First-principles data

At the ωB97M-V//ωB97X-D3(BJ) level, the gas-phase ion-pair formation e⁻ + SiMe2(NMe2)2 → SiMe(NMe2)2⁺ + CH3⁻ + e⁻ (remark: not checked against measurements) shows a thermodynamic energy threshold E_thr at 0 K of 8.96 eV.
According to r2SCAN, a nearest-neighbor Mg_{Zn}–F_{O} pair in ZnO (charge +1) has an average partial charge from Bader analysis of 2 zinc atoms 3.8 Å away from the defect center of 1.27 e, an average partial charge from Bader analysis of 2 oxygen atoms 3.9 Å away from the defect center of -1.27 e and an average partial charge from Bader analysis of 2 zinc atoms 4.0 Å away from the defect center of 1.27 e.
According to transition-state theory on rev-vdW-DF2//r²SCAN+rVV10, the reaction HfCp(NMe2)3 → C11H22HfN3* + H* (by C-H scission; HfCp(NMe2)3 = (cyclopentadienyl)tris(dimethylamido)hafnium) at a full inhibitor layer of 2,2,6,6-tetramethyl-3,5-heptanedione (enol) (bound by Hthd → C11H19O2* + ½ H2; 1.3 per nm²), less one molecule per cell, on Cu(111) (clean surface) (1.48 nm² cell, gas at 10 Pa) (remark: not checked against measurements; a product has no bond to the surface, and might desorb; assumes that the H is carried off; the inhibitors move aside, over an unknown barrier; with estimated vibrations) has a log10 of the net rate per site in s⁻¹ at 150 °C, ignoring competing reactions of 4.0, a log10 of the net rate per site in s⁻¹ at 250 °C, ignoring competing reactions of 3.1 and a log10 of the net rate per site in s⁻¹ at 350 °C, ignoring competing reactions of 2.2.
According to ωB97X-D3(BJ), gaseous AsHF⁻ (singlet, anion of: fluorohydridoarsenic) has a harmonic normal-mode frequency no. 1 of 3 counted from the lowest of 535 1/cm, a harmonic normal-mode frequency no. 2 of 3 counted from the lowest of 785 1/cm and a harmonic normal-mode frequency no. 3 of 3 counted from the lowest of 2098 1/cm.
At the B3LYP-D4/C-PCM level, the first transition state in the aqueous cleavage of the Si-H bond of Si(OSiH3)3-H (a cluster model of silicon's native oxide) by F⁻ (3 further explicit waters, etchant at 1 mol/L, associative path; at this point: Si-F forms) shows a r(Si–H_leaving) of 1.465 Å, a modulus of the imaginary frequency ω_i of 82 1/cm, an internuclear distance of the nascent Si–F bond of 2.158 Å and an angle between the incoming and leaving groups at the reaction center of 78 deg.
According to ωB97M-V//PBE0-D3(BJ), the gas-phase reaction BCpMe2 → BMe2 + Cp (remark: not checked against measurements) has a bond dissociation enthalpy, ΔH_298 of 363.9 kJ/mol, a Gibbs energy change on reaction at 298 K and 1 bar of 306 kJ/mol, a Gibbs energy change on reaction at 500 K and 1 bar of 266 kJ/mol and a Gibbs energy change on reaction at 700 K and 1 bar of 227 kJ/mol.
At the r²SCAN+rVV10 level, AlEt3 adsorbed on TiN(111), with a full layer of O in the places of the next N (coverage 1.08 per nm², intact) (remark: not checked against measurements; an idealized termination; counts from the monomer, though the vapour can be largely dimers; a bond of the surface opens) shows an electronic adsorption energy ΔE_ads, exothermic negative of -1.24 eV.
At the HSE06 (partly with r²SCAN force constants) + T-matrix and Boltzmann transport level, the point defect N_{P} in zinc-blende BP (neutral, 1e20 defects/cm³, 300 K, relaxation-time approximation) (remark: the same calculation in r2SCAN missed its lab check) shows a frequency at which the cumulative κ_L reaches 50% of its total of 4.9 THz and a phonon mean free path at 50% cumulative thermal conductivity of 750 nm.
According to CCSD(T)//ωB97X-D3(BJ), the gas-phase electron-impact dissociative ionization Cu(N2) + e⁻ → N2⁺ + Cu + 2e⁻ (remark: not checked against measurements) has a thermodynamic energy threshold E_thr at 0 K of 15.56 eV.
According to r²SCAN+rVV10, a neutral C atom on P's site in clean mixed-dimer GaP(001)-(2×4) surface (2.36 nm² cell) (remark: includes a rearrangement of the surface) has a Bader charge of the C atom (in the top atomic layer) of -1.17 e.
At the RPBE on rescaled PBEsol geometries level, the step along [1-11] on the (110) surface of Ta (Im-3m) (unreconstructed, one layer high, from the vicinal (4 3 -1) surface with terraces 9.4 Å wide) (remark: the same calculation in r2SCAN+rVV10 missed its lab check) shows a ledge formation energy per edge repeat unit of 460 meV and a step energy per unit length of 159.1 meV/Å.
At the optB88-vdW//rev-vdW-DF2 level, SiH2Br2_ads → SiH2Br_ads + Br_ads on silicon-terminated Mo3Si(110) (remark: the same calculation in rev-vdW-DF2 missed its lab check; it probably has a faster way to split) shows an activation energy from the adsorbed reactant of 0.24 eV and an E_TS − E(gas-phase reactant) of -1.32 eV.
According to B2GP-PLYP-D3(BJ)//ωB97X-D3(BJ), the AsBr + H⁺ + 2e⁻ channel in the electron ionization of gas-phase AsHBr (remark: not checked against measurements) has a thermodynamic energy threshold E_thr at 0 K of 16.24 eV.
At the RPBE//rev-vdW-DF2 level, CHCCHCO adsorbed on the Ru(10-11) surface (remark: the same calculation in rev-vdW-DF2 missed its lab check) shows an adsorbate binding energy (negative = attractive) of -3.59 eV and a ΔE_form with CH4, H2O and H2 gases as the energy reference of 5.22 eV.
According to a collision-limit estimate on PBE0-D3(BJ), the gas-phase reaction Al(NH2)3 → Al(NH2)2 + NH2 (remark: not checked against measurements; a structure keeps a stray imaginary mode) has an upper-limit estimate of log10(k_∞ / s⁻¹) at T = 200 °C of -28.7, an upper-limit estimate of log10(k_∞ / s⁻¹) at T = 300 °C of -20.5 and an upper-limit estimate of log10(k_∞ / s⁻¹) at T = 400 °C of -14.7.
According to scalar-relativistic LDA, a pair of neutral Na and Lu atoms in vacuum (lowest electronic state found, head-on collision, by centre-of-mass energy) (remark: not checked against measurements) has a distance of closest approach at 1 eV of 2.259 Å, a distance of closest approach at 3 eV of 1.921 Å, a distance of closest approach at 10 eV of 1.566 Å, a distance of closest approach at 30 eV of 1.273 Å, a distance of closest approach at 100 eV of 0.969 Å and a distance of closest approach at 300 eV of 0.729 Å.
According to HSE06 on r²SCAN+rVV10 geometries, a 3-layer stack of InSe in AbbA BccB CaaC stacking (sites lettered from the bottom, anions in capitals) (remark: not checked against measurements) has an average electrostatic potential at the atoms of layer 2 relative to those of layer 1 (layers numbered from the bottom) of 12.8 mV and an average electrostatic potential at the atoms of layer 3 relative to those of layer 2 (layers numbered from the bottom) of -11.8 mV.
At the r²SCAN+rVV10 level, MoO2Cl2 adsorbed on GaN(0001), with OH on three in four of the top Ga atoms and H2O on the rest (coverage 0.95 per nm², intact) (remark: not checked against measurements; the slab has an unscreened polarization field; the surface is metastable, as it has a lower form; a bond of the surface opens) shows an electronic adsorption energy ΔE_ads, exothermic negative of -1.39 eV.
According to harmonic transition-state theory on RPBE//rev-vdW-DF2, the reaction C2* → 2 C* on Si-terminated tetragonal WSi2(112) (remark: the surface itself rearranges) has a log10 k_f(200 °C) in s⁻¹ of -6.2, a log10 k_f(300 °C) in s⁻¹ of -2.8, a log10 k_f(400 °C) in s⁻¹ of -0.4 and a log₁₀(k_−1/s⁻¹), reverse step, per site with θ = 1 for each reacting adsorbate, T = 300 °C of 0.1.
According to PBE0-D3(BJ)/SMD//B3LYP-D4, the aqueous reaction H3PO4 + H8O6Si4 (SMILES O[Si]1(O)O[SiH2]O[SiH2]O[SiH2]O1) → Si(OH)2(OP(O)(OH)2)(OSiH2OSiH2OSiH2OH) (undissociated molecules at 1 mol/L in pure water, no explicit solvent) (remark: checked against only a few measurements) has a ΔG at 25 °C of 17.9 kJ/mol.
According to ωB97M-V/SMD//B3LYP-D4, the second transition state in the aqueous oxidation of the Si-Si bond of Si(SiH3)(OH)2-SiH3 (a cluster model of silicon) by HO2⁻ (3 further explicit waters, etchant at 1 mol/L, multistep oxidation; at this point: Si-O forms, Si-Si breaks, O-O breaks and 3 H transfers) has a Si-Si WBO (bond to leaving group) of 0.67, an IAO partial charge of the central Si of 1.23 e and a q_IAO(leaving Si) of 0.21 e.
According to r2SCAN, Ti on W's site in 2H-WSe2 (P63/mmc) (2H polytype, at the measured lattice, charge 0) (remark: such values missed their lab check, which had only other elements; the ground state's spin is unsure) has an initial-state Se 3d core-level shift (CLS) in binding energy vs. pristine bulk, mean over 6 atoms 2.5 Å from the defect centre of -0.47 eV, an initial-state W 4f core-level shift (CLS) in binding energy vs. pristine bulk, mean over 6 atoms 3.3 Å from the defect centre of -0.15 eV and an initial-state Se 3d core-level shift (CLS) in binding energy vs. pristine bulk, mean over 3 atoms 4.1 Å from the defect centre of -0.09 eV.
At the optB88-vdW//rev-vdW-DF2 level, CH3CH(CH3)NCHCHNC(CH)CH3 adsorbed on the Al/Co-terminated CoAl(110) surface (remark: the same calculation in rev-vdW-DF2 missed its lab check) shows a ΔE_form with CH4, NH3 and H2 gases as the energy reference of 6.13 eV.
According to PBEsol ΔSCF on r²SCAN+rVV10 geometries, a C atom (in C3H12HfN3; bonded to 3 H and N) of the adsorbed product of the step N-Hf(NH2)(NEtMe)2* + NH3 → N-Hf(NH2)2(NEtMe)* + HNEtMe (earlier: Hf(NEtMe)4 binds at N-H and loses NEtMe as HNEtMe, then NH3 replaces the grafted group's NEtMe with NH2, releasing HNEtMe) on β-Si3N4 (0001) with surface densities of 6.0 nm⁻² for NH2 and 6.0 nm⁻² for NH (coverage 0.67 per nm²) (remark: its lab check passed, but had no case like this; the product may have lower forms) has a C 1s binding energy (referenced to the vacuum level of the adsorbate-free surface, calibrated to one measured line) of 289.45 eV.
According to rev-vdW-DF2, Al(CH3)2Cl* + RuCl2(CO)3* -> Al(CH3)2Cl2* + RuCl(CO)3* on Al-terminated RuAl (100) (remark: this method missed its lab check; close to its periodic image, so may depend on the cell's size; no saddle, as the path falls straight to the products) has a top of the proposed energy profile, referenced to the individually adsorbed reactants of 0.10 eV.
According to r2SCAN, a nearest-neighbor Y_{Hf}–N_{O} pair in m-HfO2 (charge +4, at a 3-fold site of O, C1 symmetry, local vibrational mode: the 3rd highest of 3) (remark: its lab check passed, but had no case like this) has a vibrational frequency in the harmonic approximation of 903 1/cm and a harmonic frequency ω with nitrogen-15 substituted for the defect's nitrogen-14 atom of 899 1/cm.
At the r²SCAN + Boltzmann transport level, Co-terminated fluorite CoSi2(210) with a flat, clean surface (primitive surface cell) (remark: this method missed its lab check on pure metals) shows a non-specularity 1 − p of electron scattering (0 if specular) of 0.735, a ⟨Δρ·d⟩ per surface, average over current directions, thick film of 12.57 μΩ cm nm, a (ρ_film − ρ_0)·t/2 for a thick film with two identical surfaces, j ∥ [001] of 12.26 μΩ cm nm, a (ρ_film − ρ_0)·t/2 for a thick film with two identical surfaces, j ∥ [1-20] of 12.89 μΩ cm nm, a diffuse fraction (1 − p) for the unrelaxed atomic positions, 0 for mirror-like reflection of 0.684 and a resistivity size-effect coefficient per surface, Δρ × t, thick-film limit, diffuse limit (p = 0) of 17.10 μΩ cm nm.
According to ωB97M(2)//PBE0-D3(BJ), the gas-phase reaction GaMe2(SMe) → GaMe2 + SMe (remark: not checked against measurements) has a bond dissociation enthalpy, ΔH_298 of 352.2 kJ/mol.
At the LC-ωPBE-D3(BJ)/SMD//B3LYP-D4 with no outer waters level, the formation of the neutral aqueous complex [CoCl2(H2O)4] from [CoCl(H2O)5]⁺ and Cl⁻ with release of H2O (remark: the same calculation in ωB97M-V/SMD missed its lab check; the method's mean absolute error on like measurements is 8.8 log units) shows a log10 of the complex formation constant at 25 °C of 6.9.
At the PBE0-D3(BJ)//ωB97X-D3(BJ) level, the gas-phase abstraction Ru(PhEt)(chd) + H → Ru(cyclo[CH2CHCHCHCHCH])(PhEt) + H2 (PhEt: ethylbenzene, chd: 1,3-cyclohexadiene) (remark: the same calculation in ωB97M-V missed its lab check on transition metals' reaction enthalpies) shows a Δ_rH(298 K) of -66.8 kJ/mol.
According to r2SCAN, an O atom (bonded to 1 In, 1 Ga and 2 Zn; 3.12 Å from the defect) at interstitial H (charge +1; as a hydroxyl; nearest metals Zn at 2.3 Å, In at 2.4 Å, Ga at 2.5 Å, Zn at 2.7 Å and In at 3.0 Å) in a-InGaZnO (In:Ga:Zn = 4:2:3) (remark: not checked against measurements; a learned potential made the glass; includes a lasting rearrangement of the glass; without the cell's charged background, about 0.2 eV higher per unit of positive charge; with the core hole its sign may differ) has an initial-state contribution to the O 1s binding energy shift from the average over O atoms in the defect-free film of 0.87 eV and an initial-state O 1s core-level binding energy shift relative to the same atom in the defect-free structure of 0.04 eV.
According to RPBE//r²SCAN+rVV10, the reaction Si3H8(g) → SiH(SiH3)2* + H* (dissociative adsorption) at two bonded surface atoms (bare Si and bare Si) on H-terminated Si(110) except at the reaction site (1.25 nm² cell) (remark: r2SCAN+rVV10 missed its lab check on barriers) has a ΔE‡ (from the adsorbed state) of 0.31 eV, a relative energy of the transition state (zero = separated reactants) of 0.56 eV, a reverse activation barrier E_a(rev) of 2.08 eV and an energetic span δE, max(E_j − E_i) with state j after state i of 0.56 eV.